[rev-vdW-DF2//r2SCAN+rVV10] bare W(110), reaction Hf(OtBu)4 → C16H35HfO4* + H* (by C-H scission; Hf(OtBu)4 = tetrakis(tert-butoxo)hafnium) at a full inhibitor layer of acetic acid (bound by AcOH → C2H3O2* + ½ H2; 7.4 per nm²), less one molecule per cell,, 1.48 nm² cell (remark: not checked against measurements): ΔE, separated reactants → adsorbed products = 2.83 eV
[PBEsol] adsorbed Ti atom on the Si termination of C49 TiSi₂(021), ideal cut (remark: the same calculation in r2SCAN missed its lab check on pure metals' adatoms; uses lower magnetic states in which it wasn't relaxed; another, rearranged cut of this plane is lower; this ideal face wouldn't be stable in equilibrium): migration barrier along [100] = 1.49 eV, total activation energy of diffusion (E_form + E_mig) in the [100] direction, stoichiometric crystal at 300 °C = 2.82 eV
[ωB97X-D3(BJ)] gaseous Al(iBu)Cl2⁻, doublet, anion of: dichloro(isobutyl)aluminium: Hirshfeld charge on Al = 0.10 e, Hirshfeld charge on the isobutyl ligand = -0.38 e, q_Hirshfeld per Cl atom = -0.36 e, Hirshfeld spin density on Al = 0.76, Hirshfeld spin population on the isobutyl ligand = 0.11, Hirshfeld Nα − Nβ for each Cl atom = 0.07
[r2SCAN] ZrO₂, polar orthorhombic phase (Pca21), (011) film at -2% biaxial strain, single domain, axis 1 the long one and 3 along the polarization as counted from fluorite (remark: not checked against measurements): elastic stiffness constant C44 = 86 GPa, elastic stiffness constant C55 = 95 GPa, elastic stiffness constant C66 = 134 GPa
[r2SCAN on r2SCAN+rVV10 geometries] bare anatase TiO2(101), surface Ti atom (bonded to 5 O, and to N of the adsorbate; 0.8 Å below the adsorbate-free surface's top heavy atom; one of 2 alike) beside the adsorbed product of the step Hf(NMe2)4 → Hf(NMe2)3* + NMe2*, coverage 0.86 per nm² (remark: the product may have lower forms; less sure, as electrons probably drifted into a level that the hole pulls down): final-state Bader charge of Ti, including the core-hole charge = 2.01 e
[r2SCAN-D4//ωB97X-D3(BJ)] gas-phase dissociative ionization e⁻ + SiH2(thf) → SiH(thf) + H⁺ + 2 e⁻, thf: tetrahydrofuran (remark: not checked against measurements): 0 K thermochemical threshold energy = 16.77 eV
[PBEsol + transition-state theory with r2SCAN vibrations] cubic purple gold (Fm3̄m, No. 225), 0.2 at.% excess Au (remark: the same calculation in r2SCAN missed its lab check on diffusion in compounds; a lower path may exist): Arrhenius activation energy of the Al net-transport diffusion coefficient (not the tracer one) at 300 °C = 2.14 eV, log10 D_Al (cm²/s) at 100 °C, net transport, not tracer = -30.3, log10 D_Al (cm²/s) at 300 °C, net transport, not tracer = -20.3, log10 D_Al (cm²/s) at 400 °C, net transport, not tracer = -17.5
[ωB97X-D3(BJ)] gaseous In(OiPr)2, name: diisopropoxoindium: distance from the indium centre to a ligand oxygen atom = 2.008 Å, ∠O–In–O = 109 degrees
[r2SCAN+rVV10] non-polar orthorhombic (Pbcn) HfO2 with Zr on 75% of the cation sites, with the dopants filling adjacent cation planes in turn, normal to the polar phase's b axis, stress-free, Zr24Hf8O64 cell (remark: not checked against measurements): total energy relative to the ferroelectric orthorhombic phase (Pca21) = 98.8 meV per formula unit
[ωB97M-V//ωB97X-D3(BJ)] gas-phase dissociation WO2(OiPr)2⁺ → WO(OiPr)2⁺ + O (remark: not checked against measurements): fragmentation energy at 0 K = 4.09 eV
[r2SCAN] Ru at the Σ17 (530)[001] symmetric tilt grain boundary in bcc Mo, one solute atom per 0.87 nm² (remark: only its sign was checked against measurements): Rice-Wang strengthening energy per solute atom (positive = strengthening, negative = embrittling), solute left at its as-cleaved site = 0.18 eV, segregation-induced change in ideal work of fracture per unit area, solute staying at its as-cleaved site = 0.03 J m-2
[HSE06 on r2SCAN geometries] ZnO (space group P63mc) doped with 2.6×10²¹ cm⁻³ Nb (6.25% of the Zn sublattice), periodic array of neutral dopants, at the undoped r2SCAN lattice, no spin-orbit coupling (remark: not checked against measurements): calculated band gap Eg of the undoped host = 2.514 eV
[r2SCAN] zinc(II) oxide, Zn monovacancy (VZn), charge -2, atom: Zn with 4 O at 1.88 to 2.02 Å, 3.2 Å from the defect: net Bader charge on Zn in the ground state = 1.27 e, change in Zn Bader charge relative to the perfect crystal = 0.00 e
[r2SCAN+rVV10] 4H-SiC(0001), with one OH on each top Si atom, band of the antisymmetric C-H stretch of CH3 bonded to Si (6 modes per cell) at the reacting site after the step O-H* + SiMe3(NMe2) → O-SiMe3* + HNMe2, 1.0 nm² cell (remark: an idealized termination; the product may have lower forms): harmonic wavenumber of the lowest mode in the band = 3085 cm⁻¹, ν̃_harm of the band's highest-wavenumber component = 3144 cm⁻¹, harmonic vibrational frequency for an electric field normal to the surface = 3095 cm⁻¹, IR frequency in the harmonic approximation, with the E-field along the surface = 3105 cm⁻¹
[RPBE//rev-vdW-DF2] I/γ-TiAl(110) (Al termination) (remark: the same calculation in rev-vdW-DF2 missed its lab check on binding energies): ΔG of adsorption at 200 °C and a pressure of 10 Pa, harmonic adsorbate model = -1.21 eV, ΔG of adsorption at 300 °C and a pressure of 10 Pa, harmonic adsorbate model = -1.01 eV, ΔG of adsorption at 400 °C and a pressure of 10 Pa, harmonic adsorbate model = -0.81 eV
[r2SCAN+rVV10] wurtzite Al₀.₇₅Sc₀.₂₅N alloyed with Y at 8.33% of the cation sites, (0001) film at +3% biaxial strain, one quasi-random Al32Sc12Y4N48 cell, single domain (remark: this method missed its lab check): clamped-film piezoelectric coefficient d33,f along the film normal = 19.21 pm/V
[PBE0-D3(BJ)//ωB97X-D3(BJ)] gas-phase dissociative electron attachment e⁻ + Mo(CO)(CNMe) → Mo(CNMe)⁻ + CO, CNMe: methyl isocyanide (remark: not checked against measurements; a ground state's spin is unsure): 0 K thermochemical threshold energy = 0.99 eV
[optB86b-vdW] 4-layer MoS₂ slab in the AbA CaC AcA CaC stacking configuration, sites lettered from the bottom, anions in capitals (remark: not checked against measurements): V_2 − V_1 (mean electrostatic potential at each layer's atoms, layers numbered from the bottom) = 64.5 mV, V_3 − V_2 (mean electrostatic potential at each layer's atoms, layers numbered from the bottom) = -0.1 mV, V_4 − V_3 (mean electrostatic potential at each layer's atoms, layers numbered from the bottom) = -7.7 mV
[DD-PBE0] substitutional N at the O site in a-InGaZnO with In:Ga:Zn = 10:1:1, at an O site originally bonded to Ga at 1.84 Å, In at 2.04 Å, In at 2.14 Å, Fermi level at the conduction band minimum, against ½N2 and ½O2 (remark: a learned potential made the glass; not checked against measurements, and a related check on crystals missed; one site in one model): formation energy in charge state +1 = 5.54 eV, formation energy in charge state -1 = 3.73 eV
[r2SCAN on r2SCAN+rVV10 geometries] am-SiO₂ with a surface concentration of 4.1 Si-CH₃ moieties per nm², surface C atom (bonded to 4 H; 2.3 Å below the adsorbate-free surface's top heavy atom) beside reacted atomic H (turned into CH4 (with CH3 from the slab, with no bond to the surface)), coverage 0.69 per nm² (remark: one small patch, and a learned potential made the glass; other products may be lower): C Bader charge (ground state) = -0.05 e, final-state Bader charge of C, including the core-hole charge = -1.13 e
[r2SCAN-D4/SMD//B3LYP-D4] reaction of Si(CH₂SiH₃)(OH)₂–NHSiH₃ (model compound for SiCN) with HF and the H₃O⁺ ion that cleaves the Si–N linkage in water, 3 further explicit waters, etchant at 1 mol/L, its parts already together, associative path (remark: this method missed its lab check; the change with temperature is unreliable; ωB97M-V's Si-N barriers are far below those from measured etch rates): lg(k/s⁻¹) per bond from Eyring theory at 80 °C and c(preassociated etchant) = 1 mol/L = 7.6
[CCSD(T)//ωB97X-D3(BJ)] ligand redistribution TaI₅(g) + Al(CH₃)₃(g) → Ta(CH₃)I₄(g) + Al(CH₃)₂I(g) (remark: not checked against measurements): reaction enthalpy ΔHr (298 K) = -32.5 kJ/mol
[HSE06] an O vacancy in amorphous In-Ga-Zn oxide (In:Ga:Zn = 3:1:1), 168-atom sample no. 8 (remark: a learned potential made the glass; not checked against measurements): Em (long-range, from the deepest site), q = +2 = 1.53 eV
[ωB97M(2)//PBE0-D3(BJ)] gas-phase reaction SiCl3(StBu) → SiCl3(SH) + Me2C=CH2 (remark: not checked against measurements): ΔrH(298 K) = 81.3 kJ/mol